- Sn₄Ge₄Te₉S₃ (space group No. 1), -3% strain applied along the [100] axis: rVV10 (remark: doubtful: the gap is so narrow that the bands may be inverted) electron effective mass 0.21 m₀